Simulation summary

- ZrF4 (β polymorph), (100) surface, ligand transfer F* + Zn(CH3)2 → CH3* + ZnF(CH3), which hands CH3 to a top Zr atom (originally bonded to 6 F), surface area of 1.54 nm² per cell: r2SCAN+rVV10 new C–Zr bond length in the product 2.17 Å